First-principles data

r2SCAN predicts that Cd2Sn4STe5 (P3m1) has a density ρ of 6.420 g cm⁻³, a mean nearest-neighbour (NN) spacing of 3.055 angstrom, a lattice constant a of 4.389 angstrom, a lattice constant c of 21.23 angstrom and a mean Cd-site bond distance (CN = 6) of 3.012 angstrom. HSE06 gives Ca4K4AsP3 (Amm2) a density ρ of 2.094 g cm⁻³ and a mean nearest-neighbour (NN) spacing of 3.008 angstrom. r2SCAN predicts that V3Se (I-42m) has a density ρ of 7.059 g cm⁻³, a mean nearest-neighbour (NN) spacing of 2.432 angstrom, a lattice constant a of 9.596 angstrom, a lattice constant c of 4.736 angstrom and a mean Se-site bond distance (CN = 8) of 2.467 angstrom. r2SCAN predicts that Sn4HgSeTe4 (I4mm) has a density ρ of 6.854 g cm⁻³, a mean nearest-neighbour (NN) spacing of 3.032 angstrom, a lattice constant a of 4.378 angstrom, a lattice constant c of 31.98 angstrom and a mean Sn-site bond distance (CN = 6) of 3.123 angstrom. PBEsol gives Mn6CoAl (P4/mmm) (remark: doubtful) a density ρ of 7.801 g cm⁻³, a mean nearest-neighbour (NN) spacing of 2.449 angstrom, a lattice constant a of 3.551 angstrom, a lattice constant c of 7.016 angstrom and an average first-shell bond length around the Mn site of 2.622 angstrom. r2SCAN predicts that Ni2Pt3Fe (Cmmm) has a density ρ of 15.69 g cm⁻³, a mean nearest-neighbour (NN) spacing of 2.628 angstrom, a lattice constant a of 3.856 angstrom, a b of 11.48 angstrom, a lattice constant c of 3.627 angstrom and a mean Pt-site bond distance (CN = 12) of 2.667 angstrom. r2SCAN gives AlLi7 (P-1) a density ρ of 0.844 g cm⁻³, a mean nearest-neighbour (NN) spacing of 2.832 angstrom, a lattice constant a of 5.105 angstrom, a b of 5.171 angstrom, a lattice constant c of 5.928 angstrom and a mean Li-site bond distance (CN = 12) of 2.982 angstrom. r2SCAN predicts that InPd4BiSb2 (P1) has a density ρ of 9.861 g cm⁻³, a mean nearest-neighbour (NN) spacing of 2.721 angstrom, a lattice constant a of 7.028 angstrom, a b of 7.037 angstrom and a lattice constant c of 8.229 angstrom.